rev-vdW-DF2 run on ErCuS2 in P3m1 finished: formation enthalpy = -1.46 eV atom⁻¹
DFT (PBE) run on ErMoB₄ in #65 finished: formation enthalpy = -0.64 eV atom⁻¹
r2SCAN+rVV10 run on TiCrAs in P-62m finished: formation enthalpy = -0.65 eV atom⁻¹
r2SCAN+rVV10 run on Tl₂HgSnS₄ in #121 finished: formation enthalpy = -0.43 eV atom⁻¹